| Formula | Symmetry | Method | Computed lowest direct bandgap [eV] |
|---|---|---|---|
| In4AlSb5 | I-4m2 | hybrid DFT (HSE06) | 0.629 |